Calculated properties

Compound	System	Method	Remark	Result
cluster of 6 Au atoms on the bare (0001) surface of α-Al$_{2}$O$_{3}$	lowest-energy non-flat-lying structure	r²SCAN+rVV10	-	d$_{min}$(Au-Au) in the cluster 2.55 Å; distance to the nearest surface O atom 2.13 Å; Q$_{Bader}$ of the cluster -0.35 e; Hirshfeld net spin population N↑ − N↓ of the cluster 0.0 μB; adhesion energy relative to the free cluster frozen in its supported geometry (positive = bound) 4.45 eV
cluster of 3 Au atoms on Mo(110)	most stable of the structures adsorbed flat	r²SCAN+rVV10	-	d$_{min}$(Au-Au) in the cluster 2.92 Å; distance to the nearest surface Mo atom 2.68 Å; Q$_{Bader}$ of the cluster -1.54 e; Hirshfeld net spin population N↑ − N↓ of the cluster 0.0 μB; adhesion energy relative to the free cluster frozen in its supported geometry (positive = bound) 9.35 eV
supported Au_6 cluster on bare β-phase Si$_{3}$N$_{4}$(0001)	lowest-energy non-flat-lying structure	r²SCAN+rVV10	the surface is metastable, as it has a lower form	d$_{min}$(Au-Au) in the cluster 2.53 Å; distance to the nearest surface N atom 2.08 Å; Q$_{Bader}$ of the cluster -0.66 e; Hirshfeld net spin population N↑ − N↓ of the cluster 0.0 μB; adhesion energy relative to the free cluster frozen in its supported geometry (positive = bound) 9.78 eV
5-atom gold nucleus on the surface of monolayer WSe$_{2}$	lowest-energy non-flat-lying structure	r²SCAN+rVV10	-	d$_{min}$(Au-Au) in the cluster 2.64 Å; distance to the nearest surface Se atom 2.49 Å; Q$_{Bader}$ of the cluster -0.18 e; Hirshfeld net spin population N↑ − N↓ of the cluster 0.7 μB; adhesion energy relative to the free cluster frozen in its supported geometry (positive = bound) 2.08 eV
Au_5 cluster adsorbed on the α-cristobalite SiO$_{2}$(101) surface at a coverage of 4.9 single silanols/nm²	lowest-energy non-flat-lying structure	r²SCAN+rVV10	-	d$_{min}$(Au-Au) in the cluster 2.57 Å; distance to the nearest surface O atom 2.36 Å; Q$_{Bader}$ of the cluster -0.05 e; Hirshfeld net spin population N↑ − N↓ of the cluster 0.9 μB; adhesion energy relative to the free cluster frozen in its supported geometry (positive = bound) 1.60 eV
Au2/H-Si(111), with one H on every top Si atom	lowest-energy configuration found, surface reaction allowed	r²SCAN+rVV10	it reacts with the surface, and a lower structure may well be missing	d$_{min}$(Au-Au) in the cluster 2.66 Å; distance to the nearest surface H atom 1.63 Å; Q$_{Bader}$ of the cluster -0.58 e; Hirshfeld net spin population N↑ − N↓ of the cluster 0.0 μB; adhesion energy relative to the free cluster frozen in its supported geometry (positive = bound) 2.91 eV
cluster of 4 Au atoms on Rh(111)	lowest-energy non-flat-lying structure	GGA-PBEsol	-	d$_{min}$(Au-Au) in the cluster 2.67 Å; distance to the nearest surface Rh atom 2.61 Å; Q$_{Bader}$ of the cluster -0.35 e; Hirshfeld net spin population N↑ − N↓ of the cluster 0.0 μB; adhesion energy relative to the free cluster frozen in its supported geometry (positive = bound) 8.04 eV
a 6-atom Au cluster on Cu(111)	lowest flat-lying form	r²SCAN+rVV10	-	d$_{min}$(Au-Au) in the cluster 2.79 Å; distance to the nearest surface Cu atom 2.51 Å; Q$_{Bader}$ of the cluster -1.27 e; Hirshfeld net spin population N↑ − N↓ of the cluster 0.0 μB; adhesion energy relative to the free cluster frozen in its supported geometry (positive = bound) 10.04 eV
a 2-atom Au cluster on bare Ge(100), with buckled dimers (p(2×2))	lowest heaped or upright form	r²SCAN+rVV10	-	d$_{min}$(Au-Au) in the cluster 2.51 Å; distance to the nearest surface Ge atom 2.35 Å; Q$_{Bader}$ of the cluster -0.48 e; Hirshfeld net spin population N↑ − N↓ of the cluster 0.0 μB; adhesion energy relative to the free cluster frozen in its supported geometry (positive = bound) 2.08 eV
cluster of 5 Au atoms on Ir(111)	most stable of the structures adsorbed flat	r²SCAN+rVV10	-	d$_{min}$(Au-Au) in the cluster 2.76 Å; distance to the nearest surface Ir atom 2.71 Å; Q$_{Bader}$ of the cluster -0.37 e; Hirshfeld net spin population N↑ − N↓ of the cluster 0.0 μB; adhesion energy relative to the free cluster frozen in its supported geometry (positive = bound) 9.48 eV
2-atom gold nucleus on clean WC(0001) (W-terminated)	lowest-energy non-flat-lying structure	r²SCAN+rVV10	-	d$_{min}$(Au-Au) in the cluster 2.50 Å; distance to the nearest surface W atom 2.69 Å; Q$_{Bader}$ of the cluster -0.73 e; Hirshfeld net spin population N↑ − N↓ of the cluster 0.0 μB; adhesion energy relative to the free cluster frozen in its supported geometry (positive = bound) 3.86 eV
cluster of 6 Au atoms on the bare TiC(100) surface	most stable of the structures adsorbed flat	r²SCAN+rVV10	-	d$_{min}$(Au-Au) in the cluster 2.66 Å; distance to the nearest surface C atom 2.15 Å; Q$_{Bader}$ of the cluster -0.93 e; Hirshfeld net spin population N↑ − N↓ of the cluster 0.0 μB; adhesion energy relative to the free cluster frozen in its supported geometry (positive = bound) 6.52 eV
a 3-atom Au cluster on Ru(0001), with a full layer of H in fcc hollows	lowest flat-lying form	r²SCAN+rVV10	-	d$_{min}$(Au-Au) in the cluster 2.70 Å; distance to the nearest surface H atom 1.96 Å; Q$_{Bader}$ of the cluster -0.20 e; Hirshfeld net spin population N↑ − N↓ of the cluster 0.0 μB; adhesion energy relative to the free cluster frozen in its supported geometry (positive = bound) 4.44 eV
cluster of 2 Au atoms on the bare GaN(10$\bar{1}$0) surface	most stable of the structures adsorbed flat	r²SCAN+rVV10	-	d$_{min}$(Au-Au) in the cluster 2.55 Å; distance to the nearest surface N atom 2.13 Å; Q$_{Bader}$ of the cluster -0.16 e; Hirshfeld net spin population N↑ − N↓ of the cluster 0.0 μB; adhesion energy relative to the free cluster frozen in its supported geometry (positive = bound) 3.36 eV
cluster of 6 Au atoms on W(110)	lowest-energy non-flat-lying structure	r²SCAN+rVV10	-	d$_{min}$(Au-Au) in the cluster 2.68 Å; distance to the nearest surface W atom 2.66 Å; Q$_{Bader}$ of the cluster -2.53 e; Hirshfeld net spin population N↑ − N↓ of the cluster 0.0 μB; adhesion energy relative to the free cluster frozen in its supported geometry (positive = bound) 14.96 eV
cluster of 3 Au atoms on Co(0001)	most stable of the structures adsorbed flat	RPBE	-	d$_{min}$(Au-Au) in the cluster 2.78 Å; distance to the nearest surface Co atom 2.58 Å; Q$_{Bader}$ of the cluster -0.81 e; Hirshfeld net spin population N↑ − N↓ of the cluster 0.3 μB; adhesion energy relative to the free cluster frozen in its supported geometry (positive = bound) 4.95 eV
cluster of 3 Au atoms on Ag(111)	most stable of the structures adsorbed flat	r²SCAN+rVV10	-	d$_{min}$(Au-Au) in the cluster 2.69 Å; distance to the nearest surface Ag atom 2.70 Å; Q$_{Bader}$ of the cluster -0.67 e; Hirshfeld net spin population N↑ − N↓ of the cluster 0.0 μB; adhesion energy relative to the free cluster frozen in its supported geometry (positive = bound) 6.18 eV